Compound; System; Method; Remark; Vertical CTL (+1 → 0) referenced to the Si VBM [eV]; Vertical CTL (0 → +1) referenced to the Si VBM [eV]; ΔQ (+1/0) [amu^½ Å]
a Si dangling bond (backed by two O and one Si) near the interface of SiO2 on Si(001) (model 2); 0.9 Å into the amorphous SiO2 from interface 1; DFT-HSE06; "one site in one model; one charge is only metastable; the defect moves or rebonds away from this site; a nearby site is lower; a lower state of another sort isn't counted; this method missed its lab check; includes rebonding"; 0.31; -0.26; 10.4